monoclinic CsIn5S8 (C2/m) / r2SCAN / crystal density 4.68 g cm⁻³ / E_hull (compound itself excluded from the hull) 1 meV per atom / cohesive energy of the solid 3.49 eV atom⁻¹
tetragonal CaAs2S2F4 (I4/mmm) / r2SCAN / crystal density 4.34 g cm⁻³ / E_hull (compound itself excluded from the hull) 325 meV per atom / cohesive energy of the solid 3.72 eV atom⁻¹
orthorhombic Mg3MoN4 (Pmn2_1) / r2SCAN / crystal density 3.65 g cm⁻³ / E_hull (compound itself excluded from the hull) -82 meV per atom / cohesive energy of the solid 4.74 eV atom⁻¹
Ti3SnC (Pm-3m) / r2SCAN / crystal density 6.00 g cm⁻³ / E_hull (compound itself excluded from the hull) 63 meV per atom / cohesive energy of the solid 5.63 eV atom⁻¹ / density of states at the Fermi level 0.73 per eV per atom
monoclinic Cd2Sn2Sb3P (C2) / r²SCAN+rVV10 / crystal density 5.59 g cm⁻³ / E_hull (compound itself excluded from the hull) 17 meV per atom / cohesive energy of the solid 2.73 eV atom⁻¹
rhombohedral HgZnSe2 (R3m) / r²SCAN+rVV10 / crystal density 6.89 g cm⁻³ / E_hull (compound itself excluded from the hull) 43 meV per atom / cohesive energy of the solid 2.46 eV atom⁻¹
monoclinic CaAgZn (C2/m) / r2SCAN / crystal density 5.41 g cm⁻³ / E_hull (compound itself excluded from the hull) 3 meV per atom / cohesive energy of the solid 2.44 eV atom⁻¹ / density of states at the Fermi level 0.54 per eV per atom
La5Te4I (R-3m) / r2SCAN / crystal density 6.46 g cm⁻³ / E_hull (compound itself excluded from the hull) 30 meV per atom / cohesive energy of the solid 4.69 eV atom⁻¹ / density of states at the Fermi level 0.67 per eV per atom
orthorhombic TiSnSb (Fddd) / r2SCAN / crystal density 7.31 g cm⁻³ / E_hull (compound itself excluded from the hull) 49 meV per atom / cohesive energy of the solid 3.83 eV atom⁻¹ / density of states at the Fermi level 0.52 per eV per atom
tetragonal InAlSe2 (I4/mcm) / r²SCAN+rVV10 / crystal density 4.96 g cm⁻³ / E_hull (compound itself excluded from the hull) -48 meV per atom / cohesive energy of the solid 3.78 eV atom⁻¹ / density of states at the Fermi level 0.05 per eV per atom
tetragonal Ba24GeSi7O40 (I-4m2) / r²SCAN0 / crystal density 5.86 g cm⁻³ / E_hull (compound itself excluded from the hull) 1 meV per atom
half-Heusler TiNiSn / r²SCAN+rVV10 / crystal density 7.33 g cm⁻³ / E_hull (compound itself excluded from the hull) -139 meV per atom / cohesive energy of the solid 5.00 eV atom⁻¹ [measured: density = 7.14 g/cm³ (AgAsMg type, powder, X-ray density)]
rhombohedral CrSe7F48 (R-3) / HSE06+D3 / crystal density 3.09 g cm⁻³ / E_hull (compound itself excluded from the hull) 9 meV per atom
orthorhombic GaSe2 (Fdd2) / r2SCAN / crystal density 5.06 g cm⁻³ / E_hull (compound itself excluded from the hull) 171 meV per atom / cohesive energy of the solid 3.05 eV atom⁻¹ / density of states at the Fermi level 0.17 per eV per atom
monoclinic Mg5VO6 (C2/m) / r²SCAN+U / crystal density 3.93 g cm⁻³ / E_hull (compound itself excluded from the hull) 10 meV per atom
tetragonal Mg3ZnTe4 (I-42m) / r2SCAN / crystal density 4.14 g cm⁻³ / E_hull (compound itself excluded from the hull) 12 meV per atom / cohesive energy of the solid 2.88 eV atom⁻¹